Computed values

[r2SCAN] Sr₂Ga₂O₅ in No. 61: vibrational free energy F_vib at T = 50 K = 59 meV/atom, vibrational free energy F_vib at T = 100 K = 57 meV/atom, vibrational free energy F_vib at T = 200 K = 46 meV/atom, vibrational free energy F_vib at T = 298 K = 26 meV/atom, vibrational free energy F_vib at T = 600 K = -71 meV/atom, vibrational free energy F_vib at T = 1000 K = -255 meV/atom
[r2SCAN] Cu₂CdSiSe₄ in No. 121: mean atomic volume = 22 Å³ per atom
[r2SCAN] PdAu₂Zn₂ in No. 166: resistivity ρ at 300 K = 9 micro-ohm cm
[r2SCAN+rVV10] Mg2Ga2SeS4 in P-3m1, at 300 K: median group velocity of heat-carrying phonons along the direction of highest thermal conductivity = 2.2 km/s, median τ of heat-carrying phonons along the κ_max direction = 15 ps
[r2SCAN] calcium tellurate in No. 60: high-frequency dielectric constant = 3.26, lattice contribution to the static dielectric constant = 5.83, refractive index (RI) = 1.81, birefringence magnitude = 0.144, sub-gap reflectivity R = 0.082, α_el = 8.52 Å³ per formula unit
[r2SCAN] La₃MnInS₇ in No. 173: maximum phonon wavenumber = 367 1/cm, maximum longitudinal phonon frequency at the Gamma point = 367 1/cm, arithmetic mean of the phonon frequencies = 176 1/cm, θ_D (from mean phonon frequency) = 338 K, width of the widest forbidden frequency range between phonon bands = 30 1/cm, ZPE = 32.8 meV/atom
[HSE06 + SOC] ordered Cd₀.₇₅Zn₀.₂₅O in No. 31, holes: S (900 K, doping 1e+18 cm⁻³) = 774 uV/K, S (900 K, doping 1e+19 cm⁻³) = 582 uV/K, S (900 K, doping 1e+20 cm⁻³) = 386 uV/K, S (900 K, doping 1e+21 cm⁻³) = 199 uV/K
[HSE06] AgInSnS₄ in No. 74: high-frequency dielectric constant = 6.78, refractive index (RI) = 2.60, birefringence magnitude = 0.056, sub-gap reflectivity R = 0.198, α_el = 24.9 Å³ per formula unit